Relaxed structures from a DFT study of SiH2Cl2 adsorbed on Si-terminated MnP-type RhSi(011) (axes b < a < c) precovered with 12.6 Si per nm²

They can include metastable forms and reference structures, such as a clean host or a free molecule. Learned potentials proposed many of the starting structures, and made any amorphous part.

A slab (Cl2H2Rh48Si69), relaxed in rev-vdW-DF2 with the first 48 atoms held:
121
Lattice="13.2151 0 0 -5.5688 11.9845 0 0 0 27.5" pbc="T T F"
Si 12.645 1.027 6
Si 5.431 1.414 6
Si 7.949 4.023 6
Si 0.735 4.41 6
Si 3.253 7.019 6
Si 9.255 7.406 6
Si -1.443 10.016 6
Si 4.559 10.403 6
Rh 10.353 0.718 6.726
Rh 1.421 2.201 6.726
Rh 5.657 3.714 6.726
Rh 9.94 5.197 6.726
Rh 0.961 6.71 6.726
Rh 5.244 8.194 6.726
Rh -3.735 9.707 6.726
Rh 0.548 11.19 6.726
Rh 3.475 0.243 6.992
Rh 7.711 1.756 6.992
Rh -1.221 3.239 6.992
Rh 3.015 4.752 6.992
Rh 7.298 6.235 6.992
Rh -1.681 7.748 6.992
Rh 2.602 9.231 6.992
Rh 6.838 10.744 6.992
Si 3.701 2.543 7.718
Si 9.702 2.93 7.718
Si -0.995 5.539 7.718
Si 5.006 5.926 7.718
Si 7.524 8.535 7.718
Si 0.31 8.922 7.718
Si 2.828 11.531 7.718
Si -4.386 11.918 7.718
Si 0.161 2.173 8.795
Si 6.162 2.559 8.795
Si 8.68 5.169 8.795
Si 1.466 5.556 8.795
Si 3.984 8.165 8.795
Si -3.23 8.552 8.795
Si -0.712 11.161 8.795
Si 5.289 11.548 8.795
Rh 6.848 0.35 9.521
Rh 11.084 1.863 9.521
Rh 2.152 3.346 9.521
Rh 6.388 4.859 9.521
Rh -2.544 6.343 9.521
Rh 1.692 7.856 9.521
Rh 5.975 9.339 9.521
Rh -3.004 10.852 9.521
Rh 4.213 1.399 9.784
Rh 8.453 2.929 9.818
Rh -0.474 4.404 9.804
Rh 3.763 5.916 9.82
Rh 8.056 7.4 9.79
Rh -0.95 8.912 9.787
Rh 3.342 10.389 9.769
Rh 7.591 11.932 9.763
Si 9.101 0.704 10.536
Si 1.941 1.082 10.518
Si 4.446 3.689 10.527
Si 10.451 4.091 10.49
Si -0.291 6.72 10.511
Si 5.807 7.052 10.5
Si 8.249 9.716 10.463
Si 1.072 10.064 10.478
Si 4.744 9.381 11.546
Si 5.618 0.39 11.581
Si 11.617 0.797 11.572
Si 0.943 3.388 11.598
Si 9.441 6.372 11.632
Si 2.238 6.764 11.57
Si -2.487 9.75 11.606
Si 6.938 3.809 11.664
Rh 6.765 10.612 12.228
Rh 3.323 0.103 12.389
Rh 7.622 1.553 12.405
Rh -1.372 3.051 12.376
Rh 2.915 4.558 12.441
Rh 7.156 6.117 12.441
Rh -1.782 7.544 12.407
Rh 2.486 9.082 12.361
Rh 4.485 7.058 12.546
Rh 8.731 8.558 12.527
Rh -0.228 10.052 12.457
Rh 0.682 1.124 12.638
Rh 4.984 2.586 12.608
Rh 9.203 4.064 12.559
Rh 0.263 5.562 12.58
Rh 4.099 11.54 12.636
Si 1.703 11.283 13.249
Si 2.653 2.348 13.345
Si 5.218 4.842 13.337
Si -2.055 5.327 13.342
Si 0.548 7.919 13.296
Si 6.393 8.401 13.261
Si -4.162 10.845 13.284
Si 9.97 1.823 13.366
Si -0.528 2.223 14.418
Si 1.879 5.538 14.38
Si 5.596 10.423 14.387
Si 3.077 7.701 14.473
Si 6.485 1.427 14.55
Si -1.937 11.202 14.634
Si 3.251 10.065 14.738
Si 7.367 11.899 14.846
Si 9.026 4.871 14.867
Si 7.615 6.772 14.867
Si -2.009 7.738 14.873
Si 4.125 1.487 14.993
Si 8.53 2.577 15.032
Si -0.201 4.497 14.966
Si 5.208 6.476 15.015
Si 9.041 8.614 14.999
Si -0.324 9.492 15.02
Si 1.375 11.158 15.792
Si -2.127 5.581 15.907
Si -3.993 10.779 15.883
H 3.383 4.265 16.439
Cl 1.63 2.432 17.844
Si 3.198 3.771 17.827
Cl 4.934 2.844 18.429
H 2.886 4.854 18.791

A slab (Cl2H2Rh48Si69), relaxed in rev-vdW-DF2 with the first 48 atoms held:
121
Lattice="13.2151 0 0 -5.5688 11.9845 0 0 0 27.5" pbc="T T F"
Si 12.645 1.027 6
Si 5.431 1.414 6
Si 7.949 4.023 6
Si 0.735 4.41 6
Si 3.253 7.019 6
Si 9.255 7.406 6
Si -1.443 10.016 6
Si 4.559 10.403 6
Rh 10.353 0.718 6.726
Rh 1.421 2.201 6.726
Rh 5.657 3.714 6.726
Rh 9.94 5.197 6.726
Rh 0.961 6.71 6.726
Rh 5.244 8.194 6.726
Rh -3.735 9.707 6.726
Rh 0.548 11.19 6.726
Rh 3.475 0.243 6.992
Rh 7.711 1.756 6.992
Rh -1.221 3.239 6.992
Rh 3.015 4.752 6.992
Rh 7.298 6.235 6.992
Rh -1.681 7.748 6.992
Rh 2.602 9.231 6.992
Rh 6.838 10.744 6.992
Si 3.701 2.543 7.718
Si 9.702 2.93 7.718
Si -0.995 5.539 7.718
Si 5.006 5.926 7.718
Si 7.524 8.535 7.718
Si 0.31 8.922 7.718
Si 2.828 11.531 7.718
Si -4.386 11.918 7.718
Si 0.161 2.173 8.795
Si 6.162 2.559 8.795
Si 8.68 5.169 8.795
Si 1.466 5.556 8.795
Si 3.984 8.165 8.795
Si -3.23 8.552 8.795
Si -0.712 11.161 8.795
Si 5.289 11.548 8.795
Rh 6.848 0.35 9.521
Rh 11.084 1.863 9.521
Rh 2.152 3.346 9.521
Rh 6.388 4.859 9.521
Rh -2.544 6.343 9.521
Rh 1.692 7.856 9.521
Rh 5.975 9.339 9.521
Rh -3.004 10.852 9.521
Rh 4.213 1.4 9.785
Rh 8.452 2.929 9.815
Rh -0.474 4.404 9.803
Rh 3.762 5.916 9.815
Rh 8.056 7.399 9.789
Rh -0.949 8.911 9.787
Rh 3.342 10.389 9.768
Rh 7.59 11.932 9.758
Si 9.101 0.706 10.535
Si 1.939 1.082 10.518
Si 4.447 3.689 10.528
Si 10.451 4.091 10.489
Si -0.29 6.718 10.517
Si 5.805 7.051 10.502
Si 8.251 9.715 10.461
Si 1.072 10.065 10.477
Si 4.741 9.377 11.546
Si 5.615 0.39 11.58
Si 11.617 0.797 11.571
Si 0.941 3.385 11.6
Si 9.439 6.373 11.631
Si 2.236 6.764 11.573
Si -2.489 9.749 11.605
Si 6.935 3.808 11.665
Rh 6.764 10.607 12.215
Rh 3.318 0.099 12.382
Rh 7.622 1.556 12.404
Rh -1.371 3.056 12.373
Rh 2.914 4.549 12.426
Rh 7.153 6.115 12.444
Rh -1.78 7.544 12.407
Rh 2.485 9.086 12.359
Rh 4.482 7.057 12.546
Rh 8.731 8.557 12.526
Rh -0.231 10.052 12.455
Rh 0.678 1.123 12.639
Rh 4.98 2.583 12.617
Rh 9.201 4.064 12.556
Rh 0.271 5.565 12.592
Rh 4.099 11.543 12.632
Si 1.699 11.288 13.243
Si 2.657 2.341 13.349
Si 5.211 4.843 13.341
Si -2.057 5.328 13.336
Si 0.551 7.918 13.302
Si 6.391 8.399 13.263
Si -4.164 10.845 13.283
Si 9.973 1.822 13.371
Si -0.553 2.209 14.421
Si 1.906 5.497 14.401
Si 5.591 10.421 14.373
Si 6.467 1.437 14.546
Si 3.063 7.696 14.473
Si -1.942 11.239 14.64
Si 3.244 10.063 14.721
Si 7.359 11.888 14.842
Si 9.015 4.879 14.86
Si 7.6 6.778 14.873
Si -2.006 7.741 14.872
Si 8.518 2.582 15.02
Si -0.21 4.487 14.95
Si 5.186 6.468 15.032
Si 9.042 8.613 14.998
Si -0.34 9.512 15.012
Si 4.113 1.533 15.057
Si 1.371 11.163 15.781
Si -2.132 5.579 15.896
Si -4.001 10.779 15.879
Cl 10.473 0.169 17.775
Cl 6.292 9.084 17.9
H 3.458 9.653 17.967
Si 4.702 10.242 18.515
H 4.726 10.314 19.994

A slab (Cl2H2Rh48Si69), relaxed in rev-vdW-DF2 with the first 48 atoms held:
121
Lattice="13.2151 0 0 -5.5688 11.9845 0 0 0 27.5" pbc="T T F"
Si 12.645 1.027 6
Si 5.431 1.414 6
Si 7.949 4.023 6
Si 0.735 4.41 6
Si 3.253 7.019 6
Si 9.255 7.406 6
Si -1.443 10.016 6
Si 4.559 10.403 6
Rh 10.353 0.718 6.726
Rh 1.421 2.201 6.726
Rh 5.657 3.714 6.726
Rh 9.94 5.197 6.726
Rh 0.961 6.71 6.726
Rh 5.244 8.194 6.726
Rh -3.735 9.707 6.726
Rh 0.548 11.19 6.726
Rh 3.475 0.243 6.992
Rh 7.711 1.756 6.992
Rh -1.221 3.239 6.992
Rh 3.015 4.752 6.992
Rh 7.298 6.235 6.992
Rh -1.681 7.748 6.992
Rh 2.602 9.231 6.992
Rh 6.838 10.744 6.992
Si 3.701 2.543 7.718
Si 9.702 2.93 7.718
Si -0.995 5.539 7.718
Si 5.006 5.926 7.718
Si 7.524 8.535 7.718
Si 0.31 8.922 7.718
Si 2.828 11.531 7.718
Si -4.386 11.918 7.718
Si 0.161 2.173 8.795
Si 6.162 2.559 8.795
Si 8.68 5.169 8.795
Si 1.466 5.556 8.795
Si 3.984 8.165 8.795
Si -3.23 8.552 8.795
Si -0.712 11.161 8.795
Si 5.289 11.548 8.795
Rh 6.848 0.35 9.521
Rh 11.084 1.863 9.521
Rh 2.152 3.346 9.521
Rh 6.388 4.859 9.521
Rh -2.544 6.343 9.521
Rh 1.692 7.856 9.521
Rh 5.975 9.339 9.521
Rh -3.004 10.852 9.521
Rh 4.213 1.399 9.784
Rh 8.453 2.929 9.818
Rh -0.474 4.404 9.804
Rh 3.763 5.916 9.819
Rh 8.057 7.4 9.79
Rh -0.95 8.912 9.787
Rh 3.342 10.389 9.769
Rh 7.591 11.932 9.763
Si 9.102 0.704 10.536
Si 1.941 1.082 10.518
Si 4.446 3.689 10.527
Si 10.451 4.091 10.49
Si -0.291 6.72 10.511
Si 5.807 7.052 10.499
Si 8.25 9.716 10.463
Si 1.072 10.064 10.478
Si 4.744 9.381 11.546
Si 5.618 0.39 11.581
Si 11.617 0.797 11.572
Si 0.943 3.388 11.598
Si 9.441 6.372 11.632
Si 2.238 6.764 11.57
Si -2.487 9.75 11.606
Si 6.938 3.809 11.664
Rh 6.765 10.612 12.229
Rh 3.323 0.103 12.389
Rh 7.622 1.553 12.405
Rh -1.371 3.051 12.375
Rh 2.915 4.558 12.44
Rh 7.155 6.117 12.441
Rh -1.781 7.544 12.408
Rh 2.486 9.082 12.361
Rh 4.485 7.058 12.546
Rh 8.731 8.557 12.527
Rh -0.228 10.052 12.458
Rh 0.682 1.124 12.638
Rh 4.984 2.586 12.607
Rh 9.203 4.064 12.559
Rh 0.264 5.562 12.581
Rh 4.099 11.54 12.636
Si 1.703 11.283 13.249
Si 2.653 2.348 13.344
Si 5.218 4.842 13.338
Si -2.055 5.327 13.342
Si 0.548 7.919 13.296
Si 6.393 8.401 13.261
Si -4.162 10.845 13.284
Si 9.971 1.823 13.366
Si -0.529 2.223 14.418
Si 1.88 5.536 14.382
Si 5.596 10.423 14.387
Si 6.485 1.427 14.55
Si 3.076 7.701 14.473
Si -1.937 11.201 14.634
Si 3.251 10.065 14.738
Si 7.367 11.898 14.846
Si 9.026 4.872 14.867
Si 7.616 6.773 14.866
Si -2.007 7.737 14.874
Si 4.125 1.486 14.991
Si 8.53 2.578 15.032
Si -0.201 4.497 14.965
Si 5.209 6.478 15.014
Si 9.044 8.614 14.998
Si -0.323 9.492 15.02
Si 1.376 11.158 15.792
Si -2.127 5.58 15.907
Si -3.993 10.779 15.883
H 3.41 4.261 16.454
Cl 1.634 2.434 17.839
Si 3.22 3.752 17.836
Cl 4.944 2.793 18.424
H 2.926 4.826 18.815

A slab (Cl2H2Rh48Si69), relaxed in rev-vdW-DF2 with the first 48 atoms held:
121
Lattice="13.2151 0 0 -5.5688 11.9845 0 0 0 27.5" pbc="T T F"
Si 12.645 1.027 6
Si 5.431 1.414 6
Si 7.949 4.023 6
Si 0.735 4.41 6
Si 3.253 7.019 6
Si 9.255 7.406 6
Si -1.443 10.016 6
Si 4.559 10.403 6
Rh 10.353 0.718 6.726
Rh 1.421 2.201 6.726
Rh 5.657 3.714 6.726
Rh 9.94 5.197 6.726
Rh 0.961 6.71 6.726
Rh 5.244 8.194 6.726
Rh -3.735 9.707 6.726
Rh 0.548 11.19 6.726
Rh 3.475 0.243 6.992
Rh 7.711 1.756 6.992
Rh -1.221 3.239 6.992
Rh 3.015 4.752 6.992
Rh 7.298 6.235 6.992
Rh -1.681 7.748 6.992
Rh 2.602 9.231 6.992
Rh 6.838 10.744 6.992
Si 3.701 2.543 7.718
Si 9.702 2.93 7.718
Si -0.995 5.539 7.718
Si 5.006 5.926 7.718
Si 7.524 8.535 7.718
Si 0.31 8.922 7.718
Si 2.828 11.531 7.718
Si -4.386 11.918 7.718
Si 0.161 2.173 8.795
Si 6.162 2.559 8.795
Si 8.68 5.169 8.795
Si 1.466 5.556 8.795
Si 3.984 8.165 8.795
Si -3.23 8.552 8.795
Si -0.712 11.161 8.795
Si 5.289 11.548 8.795
Rh 6.848 0.35 9.521
Rh 11.084 1.863 9.521
Rh 2.152 3.346 9.521
Rh 6.388 4.859 9.521
Rh -2.544 6.343 9.521
Rh 1.692 7.856 9.521
Rh 5.975 9.339 9.521
Rh -3.004 10.852 9.521
Rh 4.213 1.4 9.786
Rh 8.452 2.928 9.815
Rh -0.473 4.405 9.8
Rh 3.762 5.915 9.815
Rh 8.056 7.4 9.789
Rh -0.949 8.911 9.787
Rh 3.342 10.389 9.767
Rh 7.59 11.931 9.76
Si 9.1 0.705 10.539
Si 1.94 1.081 10.518
Si 4.447 3.689 10.527
Si 10.45 4.093 10.486
Si -0.289 6.717 10.518
Si 5.805 7.052 10.502
Si 8.249 9.715 10.464
Si 1.072 10.065 10.478
Si 4.743 9.381 11.547
Si 5.617 0.39 11.581
Si 11.618 0.796 11.569
Si 0.943 3.388 11.599
Si 9.44 6.373 11.631
Si 2.236 6.763 11.572
Si -2.486 9.749 11.604
Si 6.935 3.808 11.664
Rh 6.767 10.614 12.23
Rh 3.319 0.099 12.383
Rh 7.623 1.557 12.408
Rh -1.37 3.059 12.356
Rh 2.914 4.55 12.425
Rh 7.153 6.116 12.445
Rh -1.779 7.545 12.408
Rh 2.485 9.085 12.355
Rh 4.482 7.056 12.546
Rh 8.733 8.556 12.527
Rh -0.229 10.053 12.457
Rh 0.679 1.126 12.636
Rh 4.98 2.582 12.616
Rh 9.201 4.065 12.555
Rh 0.271 5.565 12.593
Rh 4.101 11.545 12.639
Si 1.702 11.287 13.245
Si 2.657 2.341 13.348
Si 5.212 4.841 13.34
Si -2.056 5.328 13.335
Si 0.551 7.918 13.303
Si 6.392 8.394 13.257
Si -4.156 10.844 13.279
Si 9.981 1.826 13.373
Si -0.582 2.205 14.412
Si 1.903 5.486 14.404
Si 5.589 10.4 14.382
Si 6.461 1.433 14.548
Si 3.06 7.686 14.471
Si -1.943 11.241 14.646
Si 3.24 10.049 14.722
Si 7.356 11.881 14.812
Si 9.015 4.89 14.856
Si 7.598 6.786 14.877
Si -2.005 7.74 14.876
Si 8.502 2.6 14.99
Si -0.216 4.477 14.951
Si 5.184 6.463 15.03
Si 9.043 8.617 15.001
Si -0.34 9.514 15.014
Si 4.109 1.536 15.061
Si 1.375 11.155 15.787
Si -2.131 5.576 15.897
Si -4.008 10.787 15.876
H 10.044 0.449 16.481
Si 10.415 0.271 17.906
Cl 5.52 10.323 18.167
Cl 11.93 1.6 18.333
H 9.295 0.512 18.846

A slab (Cl2H2Rh48Si69), relaxed in rev-vdW-DF2 with the first 48 atoms held:
121
Lattice="13.2151 0 0 -5.5688 11.9845 0 0 0 27.5" pbc="T T F"
Si 12.645 1.027 6
Si 5.431 1.414 6
Si 7.949 4.023 6
Si 0.735 4.41 6
Si 3.253 7.019 6
Si 9.255 7.406 6
Si -1.443 10.016 6
Si 4.559 10.403 6
Rh 10.353 0.718 6.726
Rh 1.421 2.201 6.726
Rh 5.657 3.714 6.726
Rh 9.94 5.197 6.726
Rh 0.961 6.71 6.726
Rh 5.244 8.194 6.726
Rh -3.735 9.707 6.726
Rh 0.548 11.19 6.726
Rh 3.475 0.243 6.992
Rh 7.711 1.756 6.992
Rh -1.221 3.239 6.992
Rh 3.015 4.752 6.992
Rh 7.298 6.235 6.992
Rh -1.681 7.748 6.992
Rh 2.602 9.231 6.992
Rh 6.838 10.744 6.992
Si 3.701 2.543 7.718
Si 9.702 2.93 7.718
Si -0.995 5.539 7.718
Si 5.006 5.926 7.718
Si 7.524 8.535 7.718
Si 0.31 8.922 7.718
Si 2.828 11.531 7.718
Si -4.386 11.918 7.718
Si 0.161 2.173 8.795
Si 6.162 2.559 8.795
Si 8.68 5.169 8.795
Si 1.466 5.556 8.795
Si 3.984 8.165 8.795
Si -3.23 8.552 8.795
Si -0.712 11.161 8.795
Si 5.289 11.548 8.795
Rh 6.848 0.35 9.521
Rh 11.084 1.863 9.521
Rh 2.152 3.346 9.521
Rh 6.388 4.859 9.521
Rh -2.544 6.343 9.521
Rh 1.692 7.856 9.521
Rh 5.975 9.339 9.521
Rh -3.004 10.852 9.521
Rh 4.213 1.4 9.786
Rh 8.453 2.929 9.816
Rh -0.474 4.404 9.803
Rh 3.763 5.916 9.815
Rh 8.057 7.401 9.79
Rh -0.949 8.913 9.787
Rh 3.342 10.389 9.767
Rh 7.59 11.931 9.763
Si 9.101 0.705 10.537
Si 1.941 1.081 10.518
Si 4.448 3.688 10.525
Si 10.451 4.091 10.49
Si -0.291 6.72 10.512
Si 5.806 7.053 10.498
Si 8.25 9.716 10.466
Si 1.072 10.065 10.478
Si 4.744 9.384 11.546
Si 5.617 0.389 11.581
Si 11.617 0.797 11.572
Si 0.94 3.383 11.598
Si 9.441 6.374 11.632
Si 2.236 6.763 11.569
Si -2.487 9.75 11.606
Si 6.935 3.806 11.664
Rh 6.765 10.612 12.234
Rh 3.319 0.097 12.383
Rh 7.623 1.555 12.406
Rh -1.371 3.054 12.375
Rh 2.916 4.549 12.417
Rh 7.152 6.114 12.438
Rh -1.779 7.546 12.41
Rh 2.485 9.084 12.354
Rh 4.484 7.059 12.543
Rh 8.732 8.557 12.532
Rh -0.228 10.053 12.458
Rh 0.681 1.124 12.638
Rh 4.98 2.579 12.616
Rh 9.201 4.065 12.556
Rh 0.269 5.563 12.579
Rh 4.099 11.542 12.636
Si 1.702 11.286 13.249
Si 5.211 4.84 13.336
Si -2.056 5.328 13.335
Si 0.552 7.918 13.301
Si 6.39 8.4 13.261
Si -4.157 10.846 13.287
Si 9.972 1.823 13.369
Si 2.66 2.341 13.352
Si -0.542 2.212 14.419
Si 1.9 5.502 14.379
Si 5.588 10.418 14.389
Si 6.466 1.442 14.547
Si 3.057 7.697 14.466
Si -1.935 11.252 14.646
Si 3.244 10.06 14.735
Si 7.361 11.889 14.841
Si -0.205 4.487 14.943
Si 9.031 4.878 14.864
Si 7.619 6.78 14.859
Si -1.993 7.742 14.88
Si 8.52 2.584 15.017
Si 5.202 6.482 15.008
Si 9.056 8.617 15.001
Si -0.337 9.521 15.016
Si 4.116 1.547 15.074
Si 1.373 11.163 15.789
Si -2.115 5.577 15.901
Si -3.993 10.786 15.881
H 3.348 5.024 17.176
Cl 1.223 6.857 17.898
Cl 1.101 3.49 18.172
Si 2.323 5.147 18.243
H 2.895 5.239 19.607
